Computed values

Au2S2SnTe (Cmc21)
functional: DFT-PBEsol
density: 7.275 g/cm³
mean distance to the nearest neighbour: 2.396 Å
lattice constant a: 11.70 Å
lattice constant b: 7.892 Å
lattice constant c: 6.966 Å
mean distance from Au to its 4 nearest neighbours: 2.890 Å

C5HfTa2V2 (R3m), N-on-C substitution (next to 3 Hf and 3 Ta), 1 of 20 replaced
functional: OFR2
density of states within about 0.4 eV of the Fermi level: 0.398 states/eV per atom

FeMnSi2 (P21), (100) surface, 4.4-Å-thick slab
functional: DFT-PBEsol
mean distance to the nearest neighbour: 2.309 Å
distance between the film's outermost nuclei: 2.975 Å
shortest distance between two atoms: 2.283 Å

In5Rh2 (C2/m), (110) surface, 11.1-Å-thick slab
functional: DFT (LDA)
calculated band gap: 0.00 eV